Simulation summary

Na$_{3}$C$_{2}$As (P-3m1, no. 164); r²SCAN; formation energy: -0.35 eV/atom
Ba$_{2}$GeSiN$_{4}$ (Cmc2$_{1}$, no. 36); r²SCAN; formation energy: -1.02 eV/atom
La$_{2}$MgTe$_{3}$Se (Pnma, no. 62); HSE06; volume: 37.6 Å³/atom
RbV3W6Si18N36 (P-6m2); r²SCAN; volume: 12.7 Å³/atom